compound & space group & theory & ΔH$_{f}$ [eV atom⁻¹] & lab value \\
\hline
Ba3As2O8 & R-3m & SevenNet-0 (machine-learned potential) & -2.3 & formation enthalpy -3421 kJ/mol, or -2.727 eV/atom (298 K) \\